| crystal | space group | system | method | remark | result |
|---|---|---|---|---|---|
| strontium aluminum silicide Sr$_{2}$Al$_{7}$Si | P$\bar{4}$m2 | neutral $\mathrm{Sr_{i}}$, 40-atom host supercell | r2SCAN meta-GGA | - | density of electronic states g(E) within roughly 0.4 eV on either side of the Fermi level 0.307 states/eV per atom |
| Sr2CuP2O8 | C2/m | (001) surface, 6.3 Å film | r2SCAN+D3(BJ)-ATM | not the ground state | max. atomic spin moment m$_{s}$ 0.693 Bohr magnetons |
| intermetallic SrNi$_{4}$Cu$_{8}$ | C2/m | $\mathrm{Zn_{Ni}}$, 1/8 substitution | r2SCAN meta-GGA | - | density of electronic states g(E) within roughly 0.4 eV on either side of the Fermi level 0.523 states/eV per atom |
| HfZr3Ti4Al6 | Imm2 | - | MACE-MPA-0 (machine-learned potential) | - | aggregate shear-wave velocity V$_{S}$ 2.886 km/s; Debye temperature derived from elastic moduli 365.6 K |
| intermetallic TiNbAl$_{2}$ | P4/mmm | $\mathrm{Hf_{Nb}}$, 1/8 substitution | r2SCAN meta-GGA | - | substitution energy 0.1 eV |
| intermetallic Pt$_{5}$PdAg$_{2}$ | Fmmm | - | r2SCAN meta-GGA | - | volume 16 Å³/atom |
| cooperite (platinum monosulfide) | - | vanadium-for-platinum substitution, 1/16 substitution | GGA-PBEsol | doubtful | total spin moment per cell 3.002 Bohr magnetons |
| intermetallic Pd$_{2}$Ag$_{7}$ | P$\bar{3}$1m | $\mathrm{Au_{Ag}}$ (next to 10 Ag and 2 Pd), 1/21 substitution | SG4 | - | substitution energy -0.2 eV |